First-principles data

Calculations on the gas-phase reaction LaCp2(OSiMe3) → LaCp2 + OSiMe3 with a collision-limit estimate on ωB97M(2)//PBE0-D3(BJ) (remark: not checked against measurements) yield a common logarithm of an upper bound on the high-pressure-limit rate constant in s⁻¹ at 200 °C of -42.5, a common logarithm of an upper bound on the high-pressure-limit rate constant in s⁻¹ at 300 °C of -31.9 and a common logarithm of an upper bound on the high-pressure-limit rate constant in s⁻¹ at 400 °C of -24.4.
Calculations on the gas-phase reaction Ti(NMe2)3(NiPr2) → Ti(NMe2)3 + NiPr2 with a collision-limit estimate on ωB97M(2)//PBE0-D3(BJ) (remark: not checked against measurements) yield a common logarithm of an upper bound on the high-pressure-limit rate constant in s⁻¹ at 200 °C of -16.9, a common logarithm of an upper bound on the high-pressure-limit rate constant in s⁻¹ at 300 °C of -10.4 and a common logarithm of an upper bound on the high-pressure-limit rate constant in s⁻¹ at 400 °C of -5.8.
With a collision-limit estimate on r²SCAN-D4//PBE0-D3(BJ), we obtain for the gas-phase reaction LaCp3(NHMe2) → LaCp3 + HNMe2 (remark: not checked against measurements) a common logarithm of an upper bound on the high-pressure-limit rate constant in s⁻¹ at 200 °C of 9.7, a common logarithm of an upper bound on the high-pressure-limit rate constant in s⁻¹ at 300 °C of 11.2 and a common logarithm of an upper bound on the high-pressure-limit rate constant in s⁻¹ at 400 °C of 12.2.
Calculations on the gas-phase reaction Si(CH2Ph)F3 → SiF3 + CH2Ph with a collision-limit estimate on r²SCAN-D4//PBE0-D3(BJ) (remark: not checked against measurements) yield a common logarithm of an upper bound on the high-pressure-limit rate constant in s⁻¹ at 200 °C of -17.2, a common logarithm of an upper bound on the high-pressure-limit rate constant in s⁻¹ at 300 °C of -10.8 and a common logarithm of an upper bound on the high-pressure-limit rate constant in s⁻¹ at 400 °C of -6.3.
With a collision-limit estimate on ωB97M-V//PBE0-D3(BJ), we obtain for the gas-phase reaction Mg(CF3)2 → Mg(CF3) + CF3 (remark: not checked against measurements) a common logarithm of an upper bound on the high-pressure-limit rate constant in s⁻¹ at 200 °C of -12.1, a common logarithm of an upper bound on the high-pressure-limit rate constant in s⁻¹ at 300 °C of -6.7 and a common logarithm of an upper bound on the high-pressure-limit rate constant in s⁻¹ at 400 °C of -3.0.
With a collision-limit estimate on CCSD(T)//PBE0-D3(BJ), we obtain for the gas-phase reaction BiEt2 → BiEt + Et (remark: not checked against measurements) a common logarithm of an upper bound on the high-pressure-limit rate constant in s⁻¹ at 200 °C of 2.3, a common logarithm of an upper bound on the high-pressure-limit rate constant in s⁻¹ at 300 °C of 5.3 and a common logarithm of an upper bound on the high-pressure-limit rate constant in s⁻¹ at 400 °C of 7.4.
With a collision-limit estimate on r²SCAN-D4//PBE0-D3(BJ), we obtain for the gas-phase reaction MnF3 → MnF2 + F (remark: not checked against measurements) a common logarithm of an upper bound on the high-pressure-limit rate constant in s⁻¹ at 200 °C of -22.9, a common logarithm of an upper bound on the high-pressure-limit rate constant in s⁻¹ at 300 °C of -16.1 and a common logarithm of an upper bound on the high-pressure-limit rate constant in s⁻¹ at 400 °C of -11.4.
With a collision-limit estimate on CCSD(T)//PBE0-D3(BJ), we obtain for the gas-phase reaction Hf(OMe)4(OH2) → Hf(OMe)4 + H2O (remark: not checked against measurements; at the collision or kT/h limit) a common logarithm of an upper bound on the high-pressure-limit rate constant in s⁻¹ at 400 °C of 13.1.
Calculations on the gas-phase reaction Ru(CO)4(PF3) → Ru(CO)3(PF3) + CO with a collision-limit estimate on r²SCAN-D4//PBE0-D3(BJ) (remark: not checked against measurements) yield a common logarithm of an upper bound on the high-pressure-limit rate constant in s⁻¹ at 200 °C of 0.4, a common logarithm of an upper bound on the high-pressure-limit rate constant in s⁻¹ at 300 °C of 3.4 and a common logarithm of an upper bound on the high-pressure-limit rate constant in s⁻¹ at 400 °C of 5.5.
Calculations on the gas-phase reaction TeHBr → TeH + Br with a collision-limit estimate on r²SCAN-D4//PBE0-D3(BJ) (remark: not checked against measurements; spin-orbit coupling is treated only roughly) yield a common logarithm of an upper bound on the high-pressure-limit rate constant in s⁻¹ at 200 °C of -7.3, a common logarithm of an upper bound on the high-pressure-limit rate constant in s⁻¹ at 300 °C of -3.4 and a common logarithm of an upper bound on the high-pressure-limit rate constant in s⁻¹ at 400 °C of -0.6.
Calculations on the gas-phase reaction In(CH2tBu)Cl2 → InCl2 + CH2tBu with a collision-limit estimate on ωB97M(2)//PBE0-D3(BJ) (remark: not checked against measurements) yield a common logarithm of an upper bound on the high-pressure-limit rate constant in s⁻¹ at 200 °C of -9.2, a common logarithm of an upper bound on the high-pressure-limit rate constant in s⁻¹ at 300 °C of -4.1 and a common logarithm of an upper bound on the high-pressure-limit rate constant in s⁻¹ at 400 °C of -0.5.
Calculations on the gas-phase reaction Ru(dmamp)2 → Ru(dmamp) + dmamp (dmamp: 1-dimethylamino-2-methyl-2-propoxo) with a collision-limit estimate on ωB97M(2)//PBE0-D3(BJ) (remark: not checked against measurements; a ground state's spin is unsure) yield a common logarithm of an upper bound on the high-pressure-limit rate constant in s⁻¹ at 200 °C of -36.1, a common logarithm of an upper bound on the high-pressure-limit rate constant in s⁻¹ at 300 °C of -25.9 and a common logarithm of an upper bound on the high-pressure-limit rate constant in s⁻¹ at 400 °C of -18.8.
With a collision-limit estimate on ωB97M(2)//PBE0-D3(BJ), we obtain for the gas-phase reaction MoO2I2 → MoO2I + I (remark: not checked against measurements) a common logarithm of an upper bound on the high-pressure-limit rate constant in s⁻¹ at 200 °C of -14.5, a common logarithm of an upper bound on the high-pressure-limit rate constant in s⁻¹ at 300 °C of -9.0 and a common logarithm of an upper bound on the high-pressure-limit rate constant in s⁻¹ at 400 °C of -5.1.
With a collision-limit estimate on PBE0-D3(BJ), we obtain for the gas-phase reaction Hf(OMe)3(OiPr) → Hf(OMe)3 + OiPr (remark: not checked against measurements) a common logarithm of an upper bound on the high-pressure-limit rate constant in s⁻¹ at 200 °C of -31.3, a common logarithm of an upper bound on the high-pressure-limit rate constant in s⁻¹ at 300 °C of -22.1 and a common logarithm of an upper bound on the high-pressure-limit rate constant in s⁻¹ at 400 °C of -15.6.
With a collision-limit estimate on r²SCAN-D4//PBE0-D3(BJ), we obtain for the gas-phase reaction TeH(NHtBu) → TeH + NHtBu (remark: not checked against measurements; spin-orbit coupling is treated only roughly) a common logarithm of an upper bound on the high-pressure-limit rate constant in s⁻¹ at 200 °C of -1.2, a common logarithm of an upper bound on the high-pressure-limit rate constant in s⁻¹ at 300 °C of 2.2 and a common logarithm of an upper bound on the high-pressure-limit rate constant in s⁻¹ at 400 °C of 4.5.
Calculations on the gas-phase reaction Ru(PhEt)(tBu-dad) → Ru(PhEt) + tBu-dad (PhEt: ethylbenzene, tBu-dad: 1,4-di-tert-butyl-1,4-diazabutadiene) with a collision-limit estimate on r²SCAN-D4//PBE0-D3(BJ) (remark: not checked against measurements; the functionals disagree widely; the program warned about an electronic state) yield a common logarithm of an upper bound on the high-pressure-limit rate constant in s⁻¹ at 200 °C of -18.0, a common logarithm of an upper bound on the high-pressure-limit rate constant in s⁻¹ at 300 °C of -11.1 and a common logarithm of an upper bound on the high-pressure-limit rate constant in s⁻¹ at 400 °C of -6.2.
With a collision-limit estimate on ωB97M(2)//PBE0-D3(BJ), we obtain for the gas-phase reaction HfBr4 → HfBr3 + Br (remark: not checked against measurements) a common logarithm of an upper bound on the high-pressure-limit rate constant in s⁻¹ at 200 °C of -30.8, a common logarithm of an upper bound on the high-pressure-limit rate constant in s⁻¹ at 300 °C of -22.3 and a common logarithm of an upper bound on the high-pressure-limit rate constant in s⁻¹ at 400 °C of -16.4.
With a collision-limit estimate on ωB97M-V//PBE0-D3(BJ), we obtain for the gas-phase reaction BMe2(OMe) → BMe2 + OMe (remark: not checked against measurements) a common logarithm of an upper bound on the high-pressure-limit rate constant in s⁻¹ at 200 °C of -43.6, a common logarithm of an upper bound on the high-pressure-limit rate constant in s⁻¹ at 300 °C of -32.6 and a common logarithm of an upper bound on the high-pressure-limit rate constant in s⁻¹ at 400 °C of -24.9.
Calculations on the gas-phase reaction ZrF(NMe2)3 → Zr(NMe2)3 + F with a collision-limit estimate on CCSD(T)//PBE0-D3(BJ) (remark: not checked against measurements) yield a common logarithm of an upper bound on the high-pressure-limit rate constant in s⁻¹ at 200 °C of -55.4, a common logarithm of an upper bound on the high-pressure-limit rate constant in s⁻¹ at 300 °C of -42.8 and a common logarithm of an upper bound on the high-pressure-limit rate constant in s⁻¹ at 400 °C of -33.9.
With a collision-limit estimate on CCSD(T)//PBE0-D3(BJ), we obtain for the gas-phase reaction SbMe2 → SbMe + Me (remark: not checked against measurements) a common logarithm of an upper bound on the high-pressure-limit rate constant in s⁻¹ at 200 °C of -7.0, a common logarithm of an upper bound on the high-pressure-limit rate constant in s⁻¹ at 300 °C of -2.8 and a common logarithm of an upper bound on the high-pressure-limit rate constant in s⁻¹ at 400 °C of 0.2.
Calculations on the gas-phase reaction Mo(NEt2)4 → Mo(NEt2)3 + NEt2 with a collision-limit estimate on r²SCAN-D4//PBE0-D3(BJ) (remark: not checked against measurements) yield a common logarithm of an upper bound on the high-pressure-limit rate constant in s⁻¹ at 200 °C of -6.1, a common logarithm of an upper bound on the high-pressure-limit rate constant in s⁻¹ at 300 °C of -1.3 and a common logarithm of an upper bound on the high-pressure-limit rate constant in s⁻¹ at 400 °C of 2.1.
With a collision-limit estimate on r²SCAN-D4//PBE0-D3(BJ), we obtain for the gas-phase reaction ZnEt2 → ZnEt + Et (remark: not checked against measurements) a common logarithm of an upper bound on the high-pressure-limit rate constant in s⁻¹ at 200 °C of -8.2, a common logarithm of an upper bound on the high-pressure-limit rate constant in s⁻¹ at 300 °C of -3.4 and a common logarithm of an upper bound on the high-pressure-limit rate constant in s⁻¹ at 400 °C of 0.0.
Calculations on the gas-phase reaction Sb(OtBu)3 → Sb(OtBu)2 + OtBu with a collision-limit estimate on ωB97M-V//PBE0-D3(BJ) (remark: not checked against measurements) yield a common logarithm of an upper bound on the high-pressure-limit rate constant in s⁻¹ at 200 °C of -14.9, a common logarithm of an upper bound on the high-pressure-limit rate constant in s⁻¹ at 300 °C of -8.7 and a common logarithm of an upper bound on the high-pressure-limit rate constant in s⁻¹ at 400 °C of -4.3.
Calculations on the gas-phase reaction [ZnH(NEt2)]2 → 2 ZnH(NEt2) with a collision-limit estimate on r²SCAN-D4//PBE0-D3(BJ) (remark: not checked against measurements) yield a common logarithm of an upper bound on the high-pressure-limit rate constant in s⁻¹ at 200 °C of 5.6, a common logarithm of an upper bound on the high-pressure-limit rate constant in s⁻¹ at 300 °C of 8.0 and a common logarithm of an upper bound on the high-pressure-limit rate constant in s⁻¹ at 400 °C of 9.6.